DFT results

| Formula | Space group | Case | experimental value | Theory | Remark | Result |
|---|---|---|---|---|---|---|
| monoclinic Lu2BiAsO8 | C2, no. 5 | (001) plane strained biaxially by -2.4% | - | DFT (r2SCAN) | without LO-TO splitting | highest zone-center phonon 822 cm⁻¹ |
| tetragonal ScZrRuAu | P4mm, no. 99 | - | - | MACE-MPA-0 (machine-learned potential) | - | formation energy -0.66 eV per atom |
| ilmenite-type ZnTiO3 | R-3 | - | - | DFT-PBEsol | - | volume 10.2 Å³ per atom |
| hexagonal ZrAuZn4 | P6/mmm, no. 191 | under biaxial strain of +1.6% in the (11-20) plane, other dimensions fixed | - | DFT (r2SCAN) | - | density of states within about 0.2 eV of the Fermi level 0.395 states/eV per atom; energy relative to the unstrained cell 6.648 meV/atom; mean in-plane stress, positive in tension 3.968 GPa |
| wurtzite AlN | - | [0001], [11-20] shear strain component = +1.12% | unstrained AlN (2H, P63mc): static permittivity 8.5 | DFT-PBEsol | - | static dielectric constant 8.6 |
| tetragonal CoNiIr4 | P4/mmm, no. 123 | - | - | DFT-PBEsol | - | bulk modulus 324 GPa |
| LuScAs2O8 | I-4m2 | +3% shear strain between [001] and [100] | - | DFT-PBEsol | without LO-TO splitting | highest zone-center phonon 887 cm⁻¹ |
| tetragonal PbSi4C5 | I-4m2, no. 119 | - | - | optB88-vdW | doubtful | hole mass (harmonic mean over directions) 0.803 m_e |